compound & space group & method & mixing enthalpy with respect to P-1 H$_{5}$As$_{3}$O$_{10}$ and P-1 H$_{5}$P$_{3}$O$_{10}$ [meV/atom] \\
\hline
triclinic H$_{5}$As$_{2}$PO$_{10}$ & P-1, no. 2 & r²SCAN+D3(BJ) & 51.97 \\